First-principles data

| formula | symmetry | system | method | result | observed |
|---|---|---|---|---|---|
| MnGe₂Te₄ | R-3m, No. 166 | - | r2SCAN+U+rVV10 | theoretical density 6.18 g/cm3; E_compound − E_competing phases 17 meV/atom; D(EF) 0.31 per eV per atom | - |
| LaRa₃O₄ | C2/m, No. 12 | - | r2SCAN | theoretical density 8.50 g/cm3; E_compound − E_competing phases 77 meV/atom; cohesive energy per atom 5.12 eV atom⁻¹; D(EF) 0.25 per eV per atom | - |
| MnNaCl₄ | C2/c, No. 15 | - | r2SCAN+rVV10 | theoretical density 2.60 g/cm3; E_compound − E_competing phases 10 meV/atom; cohesive energy per atom 3.29 eV atom⁻¹ | - |
| PtMg₂Sc | Cmcm, No. 63 | - | r2SCAN | theoretical density 6.00 g/cm3; E_compound − E_competing phases 19 meV/atom; cohesive energy per atom 3.98 eV atom⁻¹; D(EF) 0.50 per eV per atom | - |
| Ti₉Al₃N₆H | P-31m, No. 162 | spin-paired calculation | r2SCAN | theoretical density 4.62 g/cm3; cohesive energy per atom 5.85 eV atom⁻¹; D(EF) 0.395 per eV per atom | - |
| In₂CuKSe₄ | Cmcm, No. 63 | - | r2SCAN+rVV10 | theoretical density 5.52 g/cm3; E_compound − E_competing phases 111 meV/atom; cohesive energy per atom 3.36 eV atom⁻¹; D(EF) 0.25 per eV per atom | - |
| CuAl2O4 | Fd-3m | - | r2SCAN | theoretical density 4.57 g/cm3; E_compound − E_competing phases 73 meV/atom; cohesive energy per atom 5.72 eV atom⁻¹ | density = 4532 kg/m³, or 4.532 g/cm³ (293 K) |
| AlZnLa₃S₇ | P6₃, No. 173 | - | r2SCAN | theoretical density 4.35 g/cm3; E_compound − E_competing phases 7 meV/atom; cohesive energy per atom 5.15 eV atom⁻¹ | - |
| Ag2GeTe2S | Cmc21 | - | r2SCAN | theoretical density 5.69 g/cm3; E_compound − E_competing phases 48 meV/atom; cohesive energy per atom 2.97 eV atom⁻¹ | - |
| GaVO2 | C2/m | - | r2SCAN+U | theoretical density 5.51 g/cm3; E_compound − E_competing phases 179 meV/atom; D(EF) 0.06 per eV per atom | - |
| GaTmBa₂Se₅ | Cmc2₁, No. 36 | - | r2SCAN+rVV10 | theoretical density 5.84 g/cm3; E_compound − E_competing phases 7 meV/atom | - |
| Ca₆GeO₈ | Fm-3m, No. 225 | - | HSE06 | theoretical density 3.53 g/cm3; E_compound − E_competing phases 72 meV/atom | - |